DFT results

- amorphous InGaZnO4 of low density (4.75 g/cm³), Zn atom (bonded to 4 O; 3.67 Å from the defect) at an O vacancy (charge 0; the missing O was bonded to 1 In, 2 Ga and 1 Zn; nearest metals Ga at 1.6 Å, In at 2.1 Å, Ga at 2.2 Å, Zn at 2.5 Å and Ga at 2.9 Å): r²SCAN (remark: such values missed their lab check; a learned potential made the glass) ⁶⁷Zn quadrupolar coupling constant C_Q 16.1 MHz, η (EFG) 0.69